DFT results

formula & symmetry & case & theory & remark & mean change in bond length on relaxing from the ideal cut [%] & largest distance between nuclei across the wire [Å] \\
\hline
PtAl2 & Fm-3m & free-standing 0.82 nm diameter [100] nanowire, 18 atoms per repeat, as Al12Pt6 & r²SCAN & - & -2.3 & 7.1 \\
cubic gold dialuminide & Fm-3m, #225 & unsupported nanowire of diameter 0.77 nm with its axis along [110], made, modeled as a periodic Al7Au4 cell of 11 atoms & r²SCAN & - & -1.8 & 6.9 \\
OsSi & Pm-3m & free-standing 0.44 nm diameter [111] nanowire, 6 atoms per repeat, as Os3Si3 & r²SCAN & magnetic here, unlike the bulk, perhaps spuriously & -3.1 & 2.5 \\
cubic ruthenium monosilicide & Pm-3m, #221 & unsupported nanowire of diameter 0.87 nm with its axis along [111], made, modeled as a periodic Ru12Si12 cell of 24 atoms & r²SCAN & - & -1.8 & 6.9 \\